Simulation summary

B2 TiCo in Pm-3m was studied in DFT (PBE), where its net magnetization equals 0.42 μ_B/atom.
Co3Cu2 in P-3m1 (+2.4% uniaxial strain along [0001]) was studied in BLYP, where its net magnetization equals 0.92 μ_B/atom.